At the r2SCAN level, F bound to the Hf vacancy in HfC [Fm-3m] (F coordinated by 5 Hf and 1 C, host C displaced from the lattice sites) shows a d_min(F-Hf) of 2.31 Å, a d_min(F-C) of 2.76 Å, an off-center displacement of F from the vacancy at the nearest ideal C site of 0.13 Å and a F displacement from the center of the nearest Hf vacancy of 2.4 Å.